DFT results

crystal & symmetry & system & functional & calculated largest E_g near the Fermi energy [eV] & calculated E_gap (HOMO-LUMO) [eV] \\
\hline
Y2ScAlN4 & I-4 & - & LDA & 2.054 & 2.054 \\
Ag2MnGeS4 & No. 82 & neutral Cu interstitial, cell size N_atoms = 32 & HSE06 & 1.424 & 0.000 \\